[DFT-r2SCAN] LiHgAsO₄ (space group Cmcm), (001) surface: VBM depth below vacuum = 6.8 eV